Calculated properties

r2SCAN + T-matrix and Boltzmann transport predicts that the F(As) defect in c-BAs (neutral, F relaxed off-center) (remark: this method missed its lab check) has a threshold defect concentration (10% decrease in lattice thermal conductivity κ_lat, 300 K) of 3e+17 per cm³ and a threshold defect concentration (50% decrease in lattice thermal conductivity κ_lat, 300 K) of 3e+18 per cm³. HSE06 (partly with r2SCAN force constants) + T-matrix and Boltzmann transport gives the Bi(C) defect in 3C-SiC [F-43m] (charge state +1, free-carrier scattering neglected) (remark: the same calculation in r2SCAN missed its lab check on dopants that give free carriers; the defect's scattering is probably a little low) a threshold defect concentration (10% decrease in lattice thermal conductivity κ_lat, 300 K) of 1.8e+18 per cm³ and a threshold defect concentration (50% decrease in lattice thermal conductivity κ_lat, 300 K) of 2.9e+19 per cm³. PBEsol (partly with r2SCAN force constants) + T-matrix and Boltzmann transport predicts that the Sn(As) defect in zinc-blende GaAs [F-43m] (charge state -1, free-carrier scattering neglected) (remark: the same calculation in r2SCAN missed its lab check on dopants that give free carriers; the defect's scattering is probably a little low) has a threshold defect concentration (10% decrease in lattice thermal conductivity κ_lat, 300 K) of 1.9e+19 per cm³ and a threshold defect concentration (50% decrease in lattice thermal conductivity κ_lat, 300 K) of 5.1e+20 per cm³. HSE06 (partly with r2SCAN force constants) + T-matrix and Boltzmann transport predicts that the B(Ga) defect in ZnInGaO4 [R3m] (modelled as ordered, net defect charge +2 e, off-centre relaxation of B, scattering by free carriers omitted, mean over directions) (remark: the same calculation in r2SCAN missed its lab check on dopants that give free carriers; the defect's scattering is probably a little low; the real, disordered material conducts heat much less well) has a threshold defect concentration (10% decrease in lattice thermal conductivity κ_lat, 300 K) of 1.3e+19 per cm³ and a threshold defect concentration (50% decrease in lattice thermal conductivity κ_lat, 300 K) of 2.1e+20 per cm³. HSE06 (partly with r2SCAN force constants) + T-matrix and Boltzmann transport predicts that the Au(In) defect in cubic InP [F-43m] (neutral defect with 2 unpaired electrons) (remark: the same calculation in r2SCAN missed its lab check; leaves out scattering by the defect's spin or reorientation; from a small supercell, whose images affect the defect strongly) has a threshold defect concentration (10% decrease in lattice thermal conductivity κ_lat, 300 K) of 6.2e+17 per cm³ and a threshold defect concentration (50% decrease in lattice thermal conductivity κ_lat, 300 K) of 1e+19 per cm³. r2SCAN + T-matrix and Boltzmann transport gives the C(O) defect in B1 MgO (neutral defect with 2 unpaired electrons) (remark: this method missed its lab check; leaves out scattering by the defect's spin or reorientation; the change in the bonds probably reaches beyond the atoms calculated) a threshold defect concentration (10% decrease in lattice thermal conductivity κ_lat, 300 K) of 5.2e+19 per cm³ and a threshold defect concentration (50% decrease in lattice thermal conductivity κ_lat, 300 K) of 7.8e+20 per cm³. HSE06 (partly with r2SCAN force constants) + T-matrix and Boltzmann transport predicts that the H(O) defect in wurtzite BeO [P6_3mc] (charge state +1, free-carrier scattering neglected, directionally averaged) (remark: the same calculation in r2SCAN missed its lab check on dopants that give free carriers; the defect's scattering is probably a little low) has a threshold defect concentration (10% decrease in lattice thermal conductivity κ_lat, 300 K) of 9.8e+18 per cm³ and a threshold defect concentration (50% decrease in lattice thermal conductivity κ_lat, 300 K) of 1.2e+20 per cm³. r2SCAN + T-matrix and Boltzmann transport predicts that the Hf(Si) defect in beta-Si3N4 (direction-averaged value for charge-neutral defects) (remark: this method missed its lab check; this method makes the pure crystal's conductivity far too high; a defect's relative effect may be much too large) has a threshold defect concentration (10% decrease in lattice thermal conductivity κ_lat, 300 K) of 1.3e+18 per cm³ and a threshold defect concentration (50% decrease in lattice thermal conductivity κ_lat, 300 K) of 2.5e+19 per cm³. HSE06 (partly with r2SCAN force constants) + T-matrix and Boltzmann transport gives the F(i) defect in zinc-blende GeSi (ordered structure, -1 charge state, electron-phonon scattering neglected) (remark: the same calculation in r2SCAN missed its lab check on dopants that give free carriers; the real, disordered material conducts heat much less well) a threshold defect concentration (10% decrease in lattice thermal conductivity κ_lat, 300 K) of 1.9e+19 per cm³ and a threshold defect concentration (50% decrease in lattice thermal conductivity κ_lat, 300 K) of 2.8e+20 per cm³. PBEsol (partly with r2SCAN force constants) + T-matrix and Boltzmann transport gives the Sn(Al) defect in α-Al2O3 [R-3c] (charge state -1, free-carrier scattering neglected, directionally averaged) (remark: the same calculation in r2SCAN missed its lab check on dopants that give free carriers; the defect's scattering is probably a little low; may not be converged in the phonon mesh) a threshold defect concentration (10% decrease in lattice thermal conductivity κ_lat, 300 K) of 1.6e+19 per cm³ and a threshold defect concentration (50% decrease in lattice thermal conductivity κ_lat, 300 K) of 2.8e+20 per cm³. PBEsol (partly with r2SCAN force constants) + T-matrix and Boltzmann transport predicts that the O(i) defect in zinc-blende AlSb (charge state -2, free-carrier scattering neglected) (remark: the same calculation in r2SCAN missed its lab check on dopants that give free carriers; the defect's scattering is probably a little low) has a threshold defect concentration (10% decrease in lattice thermal conductivity κ_lat, 300 K) of 4.1e+18 per cm³ and a threshold defect concentration (50% decrease in lattice thermal conductivity κ_lat, 300 K) of 5.8e+19 per cm³. r2SCAN + T-matrix and Boltzmann transport predicts that the Si(Sn) defect in rutile SnO2 (direction-averaged value for charge-neutral defects) (remark: this method missed its lab check) has a threshold defect concentration (10% decrease in lattice thermal conductivity κ_lat, 300 K) of 4.4e+19 per cm³ and a threshold defect concentration (50% decrease in lattice thermal conductivity κ_lat, 300 K) of 6.5e+20 per cm³.